Crystal  System  Method  Remark  Result
bare Cu(111)  reaction HfCp(NMe2)3 → C11H22HfN3* + H* (by C-H scission; HfCp(NMe2)3 = (cyclopentadienyl)tris(dimethylamido)hafnium) at a full inhibitor layer of hexafluoroacetylacetone (enol) (bound by Hhfac → C5HO2F6* + ½ H2; 2.7 per nm²), 1.48 nm² cell  r²SCAN+rVV10  not checked against measurements; an unconfirmed saddle; the inhibitors move aside, over an unknown barrier  apparent barrier (transition state vs. separated reactants) 0.61 eV; activation barrier relative to the adsorbed state 1.29 eV; shift of the transition-state energy by the inhibitor, inhibited less uninhibited surface, each at its best site 1.25 eV
slab model of the antipolar orthorhombic Pbca HfO2 (100) surface (free-standing, 6 cation layers)  reference cell for hkl: 10.0 × 5.2 × 5.0 Å, adsorbate loading per face: 2 H2O per 26 Å²  one-shot HSE06 on r²SCAN+rVV10 orbitals and geometries  the same calculation in r2SCAN+rVV10 missed its lab check  γ_surf (mean of both faces, relative to the crystal and free H2O at 0 K) -0.03 J/m²; binding energy per adsorbed H2O relative to the pristine film (negative for favorable binding) -1.631 eV
hydrogen-passivated silicon (111) surface outside the reaction site  reaction Ga(CH3)3(g) → Ga(CH3)2* + CH3* (dissociative adsorption) at two neighbouring top atoms (bare Si and bare Si), cell cross-section 1.15 nm² parallel to the surface  HSE06-D3(BJ)//r²SCAN+rVV10  not checked against measurements  precursor-state adsorption energy before reaction (negative = bound) -0.58 eV; reaction energy relative to the separated reactants -3.20 eV
AlCl3 adsorbed on fluorinated anatase TiO2(101), with 5.2 terminal F and 5.2 bridging F per nm²  coverage 0.86 per nm², intact  ωB97M-V//r²SCAN+rVV10  not checked against measurements  E(adsorbate/surface) − E(surface) − ½E(Al2Cl6) -0.29 eV
hydroxylated monoclinic ZrO2(-111), with 4.5 bridging OH per nm², after adsorbing 3.0 HF per nm²  1.33 nm² cell  r²SCAN+rVV10  a rebuilt layer, which a real surface needn't reach; from a provisional projection  average F–Zr ICOHP of added F bonded to 1 Zr -4.81 eV; mean F-Zr bond order (ICOBI) for added F bonded to 1 Zr 0.56
wet-etch step in which HF in water breaks the Si-Sn bond of the SiGeSn cluster model SiH3-SnH3  associative attack at 1 molar etchant, with 3 more water molecules included explicitly  ωB97M-V/SMD//B3LYP-D4  this method missed its lab check; no saddle was found, so a constrained structure stands in for it  G_rel(TS2) at 25 °C (Si–Sn bond rupture, isolated reactants = 0) 78.0 kJ/mol
reaction OsF3(g) + e⁻ → OsF2⁺(g) + F(g) + 2e⁻  -  CCSD(T)//ωB97X-D3(BJ)  not checked against measurements  thermodynamic threshold (T = 0 K) 13.50 eV
gas-phase reaction Ge(OiPr)2 → Ge(OH)(OiPr) + propene  -  PBE0-D3(BJ)  -  modulus of the imaginary harmonic frequency of the transition structure 1665 cm⁻¹; breaking C-H bond length in the transition state 1.312 Å; breaking O-C bond length in the transition state 2.058 Å; r‡(O···H), forming 1.340 Å
aqueous oxidation of the Si-Si bond of Si(SiH3)(PH2)(OH)-SiH3 (a cluster model of silicon with phosphorus) by H2O2  with 3 extra water molecules treated explicitly, 1 mol L⁻¹ etchant, oxidation via a multistep mechanism  ωB97M-V/C-PCM//B3LYP-D4  this method missed its lab check; the change with temperature is unreliable  lg(k/s⁻¹) per bond from Eyring theory at 80 °C and c(etchant) = 1 mol/L -6.1
InGaZnO4 in the amorphous phase  Ga atom (neighbours O at 1.87, 1.88, 1.90 and 1.95 Å; nearest metal In at 3.01 Å; 2.47 Å from the defect) at interstitial H (charge +1; as a hydroxyl; nearest metals Ga at 2.5 Å, In at 2.6 Å, In at 2.8 Å, Zn at 2.8 Å and Ga at 2.8 Å)  HSE06 on r²SCAN geometries  such values missed their lab check; a learned potential made the glass  gallium-71 quadrupolar coupling C_Q -25.2 MHz; quadrupole asymmetry parameter η 0.60
hydrogenated amorphous silicon carbonitride (a-SiCN:H, 39 at.% H, Si36N22C28H54 cell)  reaction Si-N + NH3 → Si-NH2 + H-N of one molecule with one Si-N bond, via the lowest-energy TS located among the bonds studied  rev-vdW-DF2 on r²SCAN+rVV10 geometries  barely checked against measurements; the glass is a bond-switching model; probably about 0.2 eV too low, to judge by coupled cluster on molecules  activation barrier ΔE‡ referenced to the molecule's most stable precursor state at the bond 1.23 eV
AlH2(Me-amd) adsorbed on Al-terminated RuAl(100)  Me-amd: N,N'-dimethylacetamidinate  rev-vdW-DF2  this method missed its lab check  adsorption energy (negative values indicate binding) -2.48 eV; ΔE_form (ref. Al(s), CH4(g), NH3(g), H2(g)) 1.62 eV